Calculated properties

compound & case & method & remark & lattice thermal conductivity at 300 K (free paths limited by boundaries to 20 nm) [W/(m K)] & lattice thermal conductivity at 300 K (free paths limited by boundaries to 100 nm) [W/(m K)] & lattice thermal conductivity at 300 K (free paths limited by boundaries to 1000 nm) [W/(m K)] \\
\hline
4H-silicon carbide & vacancy on the C sublattice, 4H polytype, C(h) site, q = +2, no phonon-carrier scattering, defect concentration 1×10²⁰ cm⁻³, directionally averaged & PBEsol (partly with r2SCAN force constants) + T-matrix and Boltzmann transport & the same calculation in r2SCAN missed its lab check on dopants that give free carriers; the defect's scattering is probably a little low; from a small supercell, whose images affect the defect strongly; a lower structure may have been missed; this charge state may not be the stable one & 23.8 & 47.4 & 81.1 \\